Simulation summary

| Compound | Symmetry | System | Method | Remark | Result |
|---|---|---|---|---|---|
| Mg₄Se₃O | P4̄3m | - | r2SCAN0 | - | computed min. direct gap 3.244 eV |
| LaCoBN | P4/nmm | - | r2SCAN+rVV10 | - | average DOS within approximately ±0.2 eV of the Fermi level 0.215 states/eV per atom |
| H₂ScBr₅ | P1 | - | rVV10 | - | lowest zone-centre optic mode frequency (negative when imaginary) 49.42 cm⁻¹ |
| NiCuMo₂Ti₈ | I4/mmm | - | HSE06 | - | computed electronic band gap 0.00 eV |
| ZrSc₃ | Pmm2 | - | optB88-vdW | - | volume 23.5 A^3/atom |
| As4S5 | P21 | - | r2SCAN+D3(BJ) | without LO-TO splitting | highest Γ-point phonon frequency 391 cm⁻¹ |
| CuPt₂ | I4/mmm | - | BEEF-vdW | without LO-TO splitting | highest Γ-point phonon frequency 208 cm⁻¹ |
| HfNb₅ | C2/m | -1% uniaxial strain along [100] | r²SCAN | - | average DOS within approximately ±0.2 eV of the Fermi level 1.401 states/eV per atom |
| Nb3Co | Pm-3n | - | MACE-MPA-0 (machine-learned potential) | - | polycrystalline longitudinal elastic wave velocity vl 5.859 km/s; transverse acoustic velocity vT in polycrystalline form 2.802 km/s; ΘD (elastic) 370.5 K |
| Cs2SnBrCl3I2 | Fmm2 | - | r2SCAN+D3(BJ)-ATM+SOC | - | Cs₂SnBr₄I₂–Cs₂SnCl₄I₂ mixing energy (I4/mmm endmembers as reference) 2.652 meV per atom |
| MgCdSeTe | I2₁2₁2₁ | - | PBEsol | doubtful | average ε∞ 6.531; average lattice thermal conductivity at room temperature 3.500 W/m·K; Tr(κL)/3 at room temperature with zero isotopic mass variance 3.565 W/m·K; static refractive index n(0) averaged over directions 2.555 |
| Ni₂Fe₃Ta | Fmm2 | - | r²SCAN | - | average DOS within approximately ±0.2 eV of the Fermi level 0.596 states/eV per atom; spin polarization near the Fermi level -33.20 %; maximum local spin moment 3.012 μ_B |
| AgPt₄La | F4̄3m | - | PET-MAD-S 1.6 (machine-learned potential) | - | polycrystalline longitudinal elastic wave velocity vl 3.788 km/s; transverse acoustic velocity vT in polycrystalline form 1.883 km/s; ΘD (elastic) 237.2 K |
| BaKAs | P6₃/mmc | - | r²SCAN | - | hole effective mass (harmonic mean over directions) 0.244 m0 |
| AlAuS₂ | I4̄2d | - | TM | - | average electron effective mass 0.19 m0 |
| Zn₃BeSe₃Te | Pmm2 | - | PET-OMAD-S (machine-learned potential) | without LO-TO splitting | highest Γ-point phonon frequency 484 cm⁻¹ |